Computed values

trigonal CaPdSeO₆ [P312] | GGA-PBEsol | volume: 12.0 Å^3/atom
rhombohedral CdHg₃S₂Te₂ [R3m], neutral Hg_Cd, 32-atom supercell, referenced to the pure elements | HSE06 hybrid DFT (remark: doubtful: it includes the strain energy of another functional's geometry) | defect formation enthalpy ΔHf: 0.63 eV
orthorhombic NbVO₅ [Pnma] | DD-RSH-CAM | calculated largest spacing between adjacent energy levels near the Fermi level: 4.388 eV | calculated HOMO-LUMO energy gap ΔEHL: 4.388 eV
orthorhombic RuCoAl₂ [Cmmm] | GGA-PBEsol (remark: doubtful: it relaxed to a cell whose proportions differ from the given one's by over 8%) | volume: 12.3 Å^3/atom
tetragonal PtPd₉Ag₂ [P4/mmm], Zn_Ag, 1-in-4 replacement | HSE06 hybrid DFT | average DOS within approximately ±0.4 eV of the Fermi level: 0.891 states/eV per atom
alpha′-Ag₃In, (1 1 1) facet, 4.8 Å thick film | r2SCAN meta-GGA | electron work function: 4.32 eV
Ir12Co2Ru [I4/m] | PET-OMat-S (machine-learned potential) | elastic stiffness c44: 233.5 GPa | maximum phonon frequency at Γ (simulation cell): 213.2 cm⁻¹ | mixing energy relative to Ir₄Co and Ir₄Ru in the I4/m structure: 5.988 meV/atom | Poisson's ratio (Hill): 0.233 | speed of sound (longitudinal, polycrystalline): 5.319 km s⁻¹ | polycrystalline transverse sound velocity: 3.137 km s⁻¹
tetragonal HfPd₉Sn₂ [P4/mmm], Al_Sn, 1-in-4 replacement | HSE06 hybrid DFT (remark: doubtful: it includes the strain energy of another functional's geometry) | ΔE_sub: -0.47 eV
Sc6OsTe2 [P-62m] | SG4 | average DOS within approximately ±0.4 eV of the Fermi level: 0.951 states/eV per atom
monoclinic Sr₂Pd₂In₃ [C2/m] | GGA-PBEsol | Debye temperature from elastic constants: 218.9 K
tetragonal Ta₄NbMo₅ [P4/mmm] | GGA-PBEsol | volume: 16.3 Å^3/atom
SrAlSiH, slab model of the (11-20) surface, thickness ≈ 8 Å, F substituted for the outermost H | HISS | E_vac − E_CBM: 3.01 eV
orthorhombic Y₄As₃Sb [Cmmm] | HSE06 hybrid DFT | calculated band gap Eg: 0.00 eV
hexagonal Mg₂Rh [P-62m], Ag_Mg (12-fold site), 1-in-18 replacement | r2SCAN meta-GGA | average DOS within approximately ±0.4 eV of the Fermi level: 0.345 states/eV per atom
trigonal BaIrSbO₆ [P312] | MACE-MPA-0 (machine-learned potential) (remark: without LO-TO splitting) | maximum zone-center phonon frequency (no LO-TO splitting): 608 cm⁻¹
tetragonal WCoNi₂ [I4/mmm] | PBEsol+DMFT | maximum long-time d-shell magnetic moment in the paramagnetic phase: 0.149 μ_B | largest instantaneous d-electron local moment: 1.442 μ_B | quasiparticle mass renormalization: 1.270
tetragonal VCr₇ [I4/mmm], (1 0 0) facet, 6.0 Å thick film | r2SCAN meta-GGA | average DOS within approximately ±0.2 eV of the Fermi level: 1.071 states/eV per atom
tetragonal Sc₃NiZn₂ [P4/mmm], (1 1 0) facet, 6.8 Å thick film | HSE06 hybrid DFT | average DOS within approximately ±0.2 eV of the Fermi level: 0.654 states/eV per atom
MgZn5Se6 [P-62m] | HSE06 hybrid DFT | calculated band gap Eg: 1.26 eV
orthorhombic Mo₅RuAgAl [Pmm2] | r2SCAN+rVV10 | average DOS within approximately ±0.4 eV of the Fermi level: 0.583 states/eV per atom
orthorhombic TiMnSb [Pnma], (0 1 0) facet, 5.7 Å thick film | GGA-PBEsol (remark: doubtful) | surface energy γ: 1.63 J/m^2
monoclinic BaScAuTe₃ [P2₁/m] | GGA-PBEsol | volume: 29.6 Å^3/atom
monoclinic V₄Rh [C2/m], (0 0 1) facet, 13.1 Å thick film | PET-MAD-S 1.6 (machine-learned potential) | surface energy γ: 2.82 J/m^2
tetragonal Ti₄CoCu₃ [I4mm] | r2SCAN meta-GGA | lattice parameter a: 4.313 Å | cell parameter along the c axis: 11.90 Å | calculated density: 6.615 g/cm³ | average nearest-neighbor distance: 2.523 Å | shortest interatomic distance: 2.493 Å